{"formula": "amorphous Si3N4 with 4.3 NH2 and 4.3 NH per nm²", "case": "reaction N-H* + HfCp(NMe2)3 → N-Hf(C5H5)(NMe2)2* + HNMe2 (HfCp(NMe2)3 = (cyclopentadienyl)tris(dimethylamido)hafnium) at a full inhibitor layer of 1,2,4-triazole (bound by triazole + NH2* → C2H2N3* + NH3; 3.4 per nm²), less one molecule per cell,, 1.16 nm² cell, gas at 10 Pa", "xc": "transition-state theory on optB88-vdW//r2SCAN+rVV10", "remark": "not checked against measurements; a lower path may exist; an unconfirmed saddle; its edge-sharing tetrahedra may be unusually reactive; one patch of a glass that a learned potential made; the slab has a lower form; with estimated vibrations", "Arrhenius activation energy Ea with the adsorbed state as initial state, T = 250 °C [eV]": 1.57, "log10 of the surface reaction rate constant relative to the adsorbed state, k in s⁻¹, T = 250 °C": -5.5, "lg(k_rev/s⁻¹), T = 250 °C": 11.2, "log10 of the reaction probability per surface collision at 250 °C": -12.0}
{"formula": "bare Ru(0001)", "case": "reaction [C2H3O2]* + RuCp2 → C5H5* + [C2H3O2]Ru(C5H5)* (RuCp2 = bis(cyclopentadienyl)ruthenium) at a full inhibitor layer of acetic acid (bound by AcOH → C2H3O2* + ½ H2; 7.6 per nm²), 1.57 nm² cell, gas at 10 Pa", "xc": "transition-state theory on r2SCAN+rVV10", "remark": "not checked against measurements; from a constrained structure, not a true saddle; with estimated vibrations", "Arrhenius activation energy Ea with the adsorbed state as initial state, T = 250 °C [eV]": 5.89, "log10 of the pre-exponential factor for the reaction from the adsorbed state in s⁻¹ at 250 °C": 12.1, "log10 of the surface reaction rate constant relative to the adsorbed state, k in s⁻¹, T = 250 °C": -44.7, "log10 of the reaction probability per surface collision at 250 °C": -58.4}
{"formula": "wurtzite-structure (B4) CoO(0001) with 5.7 bridging OH per nm², standing in for the native oxide of cobalt", "case": "reaction O-H* + Ru(tmm)(CO)3 → O-Ru(CO)3(tmm·H)* (Ru(tmm)(CO)3 = tricarbonyl(trimethylenemethane)ruthenium), surface cell area 1.40 nm², p = 10 Pa", "xc": "transition-state theory on HSE06-D3(BJ)//r2SCAN+rVV10", "remark": "r2SCAN+rVV10 missed its lab check on sticking probabilities; the saddle may be that of another motion; with estimated vibrations", "Arrhenius activation energy Ea with the adsorbed state as initial state, T = 250 °C [eV]": 1.02, "log10 of the surface reaction rate constant relative to the adsorbed state, k in s⁻¹, T = 250 °C": 2.7, "lg(k_rev/s⁻¹), T = 250 °C": 6.8, "lg(rf / s⁻¹) per site, reverse reaction excluded, T = 250 °C": -4.8}
{"formula": "bare Cu(111)", "case": "reaction Hf(NO3)4 → HfN4O12* (with its ring open) at a full inhibitor layer of aniline (bound by aniline → C6H6N* + ½ H2; 5.4 per nm²), less one molecule per cell,, 1.48 nm² cell, gas at 10 Pa", "xc": "transition-state theory on r2SCAN+rVV10", "remark": "not checked against measurements; from a constrained structure, not a true saddle; the top may be a constrained point on the way into the layer; with estimated vibrations", "Arrhenius activation energy Ea with the adsorbed state as initial state, T = 250 °C [eV]": 1.39, "log10 of the pre-exponential factor for the reaction from the adsorbed state in s⁻¹ at 250 °C": 13.4, "log10 of the surface reaction rate constant relative to the adsorbed state, k in s⁻¹, T = 250 °C": 0.0, "lg(k_rev/s⁻¹), T = 250 °C": -1.0, "lg(rf / s⁻¹) per site, reverse reaction excluded, T = 250 °C": -10.3}
{"formula": "clean (110) surface of tungsten", "case": "reaction [C6H13S]* + Mo(CO)6 → [C6H13S]Mo(CO)5* + CO at a full inhibitor layer of hexanethiol (bound by HexSH → C6H13S* + ½ H2; 6.1 per nm²), surface cell area 1.48 nm², p = 10 Pa", "xc": "transition-state theory on rev-vdW-DF2//r2SCAN+rVV10", "remark": "not checked against measurements; a higher saddle may lie on the way; from a constrained structure, not a true saddle; the top may be a constrained point on the way into the layer; with estimated vibrations", "Arrhenius activation energy Ea with the adsorbed state as initial state, T = 250 °C [eV]": 2.73, "log10 of the surface reaction rate constant relative to the adsorbed state, k in s⁻¹, T = 250 °C": -16.4, "lg(k_rev/s⁻¹), T = 250 °C": 7.9, "log10 of the reaction probability per surface collision at 250 °C": -32.0}
{"formula": "a-SiO2 slab with 4.1 surface OH per nm²", "case": "reaction O-H* + GeH4 → O-GeH3* + H2, surface cell area 1.45 nm², p = 10 Pa", "xc": "transition-state theory on optB88-vdW//r2SCAN+rVV10", "remark": "r2SCAN+rVV10 missed its lab check on sticking probabilities; one patch of a glass that a learned potential made; the adsorbed and transition states count from slightly different forms of the surface; the slab has a lower form", "Arrhenius activation energy Ea with the adsorbed state as initial state, T = 250 °C [eV]": 1.56, "log10 of the surface reaction rate constant relative to the adsorbed state, k in s⁻¹, T = 250 °C": -3.7}
{"formula": "amorphous HfO2 with 6.7 OH per nm²", "case": "reaction O-H* + HfCp(NMe2)3 → O-Hf(C5H5)(NMe2)2* + HNMe2 (HfCp(NMe2)3 = (cyclopentadienyl)tris(dimethylamido)hafnium) at a full inhibitor layer of bis(dimethylamino)dimethylsilane (bound by SiMe2(NMe2)2 + H* → SiC4H12N* + C2H7N; 1.7 per nm²), less one molecule per cell,, 1.19 nm² cell, gas at 10 Pa", "xc": "transition-state theory on rev-vdW-DF2//r2SCAN+rVV10", "remark": "not checked against measurements; from a constrained structure, not a true saddle; one patch of a glass that a learned potential made; with estimated vibrations", "Arrhenius activation energy Ea with the adsorbed state as initial state, T = 250 °C [eV]": 0.53, "log10 of the surface reaction rate constant relative to the adsorbed state, k in s⁻¹, T = 250 °C": 2.9, "lg(k_rev/s⁻¹), T = 250 °C": 10.6, "log10 of the reaction probability per surface collision at 250 °C": -5.2}
{"formula": "TiN (100), bare", "case": "reaction [C2H5O]* + Hf(NMe2)4 → NMe2* + [C2H5O]Hf(NMe2)3 (Hf(NMe2)4 = tetrakis(dimethylamido)hafnium) at a full inhibitor layer of ethanol (bound by EtOH → C2H5O* + ½ H2; 6.7 per nm²), less one molecule per cell,, surface cell area 1.78 nm², p = 10 Pa", "xc": "transition-state theory on rev-vdW-DF2//r2SCAN+rVV10", "remark": "not checked against measurements; with estimated vibrations", "Arrhenius activation energy Ea with the adsorbed state as initial state, T = 250 °C [eV]": 2.68, "log10 of the surface reaction rate constant relative to the adsorbed state, k in s⁻¹, T = 250 °C": -18.0, "log10 of the reaction probability per surface collision at 250 °C": -32.6}
{"formula": "Cu2O(100) with 5.6 bridging OH/nm² (model of native copper oxide)", "case": "reaction O-H* + MoCl5 → O-MoCl4* + HCl at a full inhibitor layer of butylphosphonic acid (bound by BuPO3H2 + OH* → PC4H10O3* + H2O; 5.6 per nm²), less one molecule per cell,, surface cell area 1.43 nm², p = 10 Pa", "xc": "transition-state theory on rev-vdW-DF2//r2SCAN+rVV10", "remark": "not checked against measurements; a higher saddle may lie on the way; a surface atom is drawn up, over an unknown barrier; an unconfirmed saddle; its electronic state is in doubt; the adsorbed precursor is ionized, so this holds only at about one per cell; the reference layer relaxed to a lower form; with estimated vibrations", "Arrhenius activation energy Ea with the adsorbed state as initial state, T = 400 °C [eV]": 1.17, "log10 of the surface reaction rate constant relative to the adsorbed state, k in s⁻¹, T = 400 °C": 2.6}
{"formula": "clean (0001) surface of cobalt", "case": "reaction Ru(tmm)(CO)3 → C7H5O3Ru* + H* (by C-H scission; Ru(tmm)(CO)3 = tricarbonyl(trimethylenemethane)ruthenium) at a full inhibitor layer of butanethiol (bound by BuSH → C4H9S* + ½ H2; 6.1 per nm²), surface cell area 1.47 nm², p = 10 Pa", "xc": "transition-state theory on r2SCAN+rVV10", "remark": "not checked against measurements; from a constrained structure, not a true saddle; the inhibitors move aside, over an unknown barrier; the top may be a constrained point on the way into the layer; with estimated vibrations", "Arrhenius activation energy Ea with the adsorbed state as initial state, T = 250 °C [eV]": 6.40, "log10 of the pre-exponential factor for the reaction from the adsorbed state in s⁻¹ at 250 °C": 12.5, "log10 of the surface reaction rate constant relative to the adsorbed state, k in s⁻¹, T = 250 °C": -49.2, "log10 of the reaction probability per surface collision at 250 °C": -64.8}
{"formula": "a-Al2O3 (7.2 OH/nm²) bearing O-MoOCl3* from O-H* + MoOCl4 → O-MoOCl3* + HCl", "case": "reaction MoOCl3* + H2 → MoHOCl2* + HCl, surface cell area 1.11 nm², p = 10 Pa", "xc": "transition-state theory on ωB97M-V//r2SCAN+rVV10", "remark": "not checked against measurements; one patch of a glass that a learned potential made; the slab has a lower form", "Arrhenius activation energy Ea with the adsorbed state as initial state, T = 250 °C [eV]": 1.11, "log10 of the surface reaction rate constant relative to the adsorbed state, k in s⁻¹, T = 250 °C": 0.4, "lg(k_rev/s⁻¹), T = 250 °C": 8.0, "log10 of the reaction probability per surface collision at 250 °C": -12.8}
{"formula": "bare C54-TiSi2(001)", "case": "reaction Hf(NMe2)4 → C8H23HfN4* + H* (by C-H scission; Hf(NMe2)4 = tetrakis(dimethylamido)hafnium) at a full inhibitor layer of 3-hexyne (bound by hexyne → C6H9* + H*; 2.6 per nm²), less one molecule per cell,, 1.57 nm² cell, gas at 10 Pa", "xc": "transition-state theory on optB88-vdW//r2SCAN+rVV10", "remark": "not checked against measurements; from a constrained structure, not a true saddle; the slab has a lower form; with estimated vibrations", "Arrhenius activation energy Ea with the adsorbed state as initial state, T = 250 °C [eV]": 1.18, "log10 of the surface reaction rate constant relative to the adsorbed state, k in s⁻¹, T = 250 °C": 1.8, "lg(k_rev/s⁻¹), T = 250 °C": 1.1, "log10 of the reaction probability per surface collision at 250 °C": -4.8}
{"formula": "clean p(2×2)-reconstructed Si(100) surface with asymmetric dimers", "case": "reaction Si2H6 → SiH2(SiH3)* + H*, surface cell area 1.18 nm², p = 10 Pa", "xc": "transition-state theory on rev-vdW-DF2//r2SCAN+rVV10", "remark": "this method missed its lab check on sticking probabilities; a lower path may exist", "Arrhenius activation energy Ea with the adsorbed state as initial state, T = 250 °C [eV]": 0.13, "log10 of the surface reaction rate constant relative to the adsorbed state, k in s⁻¹, T = 250 °C": 10.1, "lg(k_rev/s⁻¹), T = 250 °C": -2.6, "lg(rf / s⁻¹) per site, reverse reaction excluded, T = 250 °C": 3.7}
{"formula": "a-Ta2O5 slab with 4.7 surface OH per nm²", "case": "reaction O-H* + Ru(tmm)(CO)3 → O-Ru(CO)3(tmm·H)* (Ru(tmm)(CO)3 = tricarbonyl(trimethylenemethane)ruthenium) at a full inhibitor layer of trimethoxy(propyl)silane (bound by Si(nPr)(OMe)3 + H* → SiC5H13O2* + CH4O; 1.6 per nm²), surface cell area 1.27 nm², p = 10 Pa", "xc": "transition-state theory on r2SCAN+rVV10", "remark": "not checked against measurements; a higher saddle may lie on the way; an unconfirmed saddle; one patch of a glass that a learned potential made; the slab has a lower form; with estimated vibrations", "Arrhenius activation energy Ea with the adsorbed state as initial state, T = 250 °C [eV]": 1.42, "log10 of the pre-exponential factor for the reaction from the adsorbed state in s⁻¹ at 250 °C": 13.3, "log10 of the surface reaction rate constant relative to the adsorbed state, k in s⁻¹, T = 250 °C": -0.4, "lg(k_rev/s⁻¹), T = 250 °C": 0.7, "lg(rf / s⁻¹) per site, reverse reaction excluded, T = 250 °C": -8.1}
{"formula": "hydroxylated m-ZrO2(-111) with 4.5 × 10¹⁴ bridging OH/cm²", "case": "reaction [C2H5O]* + Hf(NMe2)4 → NMe2* + [C2H5O]Hf(NMe2)3 (Hf(NMe2)4 = tetrakis(dimethylamido)hafnium) at a full inhibitor layer of ethanol (bound by EtOH + OH* → C2H5O* + H2O; 4.5 per nm²), surface cell area 1.33 nm², p = 10 Pa", "xc": "transition-state theory on HSE06-D3(BJ)//r2SCAN+rVV10", "remark": "not checked against measurements; from a constrained structure, not a true saddle; with estimated vibrations", "Arrhenius activation energy Ea with the adsorbed state as initial state, T = 250 °C [eV]": 1.42, "log10 of the surface reaction rate constant relative to the adsorbed state, k in s⁻¹, T = 250 °C": -6.6, "log10 of the reaction probability per surface collision at 250 °C": -19.8}
{"formula": "a-InGaZnO4 slab with 6.9 surface OH per nm²", "case": "reaction [C6H5N]H* + Hf(NMe2)4 → [C6H5N]Hf(NMe2)3* + HNMe2 (Hf(NMe2)4 = tetrakis(dimethylamido)hafnium) at a full inhibitor layer of aniline (bound by aniline + OH* → C6H6N* + H2O; 4.3 per nm²), surface cell area 1.16 nm², p = 10 Pa", "xc": "transition-state theory on optB88-vdW//r2SCAN+rVV10", "remark": "not checked against measurements; a higher saddle may lie on the way; from a constrained structure, not a true saddle; one patch of a glass that a learned potential made; the slab has a lower form; with estimated vibrations", "Arrhenius activation energy Ea with the adsorbed state as initial state, T = 250 °C [eV]": 3.05, "log10 of the surface reaction rate constant relative to the adsorbed state, k in s⁻¹, T = 250 °C": -19.9, "log10 of the reaction probability per surface collision at 250 °C": -29.8}
{"formula": "bare Pt(111)", "case": "reaction Hf(NMe2)4 → C8H23HfN4* + H* (by C-H scission; Hf(NMe2)4 = tetrakis(dimethylamido)hafnium), 1.07 nm² cell, gas at 10 Pa", "xc": "transition-state theory on optB88-vdW//r2SCAN+rVV10", "remark": "r2SCAN+rVV10 missed its lab check on sticking probabilities; its electronic state is in doubt", "Arrhenius activation energy Ea with the adsorbed state as initial state, T = 250 °C [eV]": 0.63, "log10 of the surface reaction rate constant relative to the adsorbed state, k in s⁻¹, T = 250 °C": 7.8, "lg(k_rev/s⁻¹), T = 250 °C": 8.2, "log10 of the reaction probability per surface collision at 250 °C": 0.0}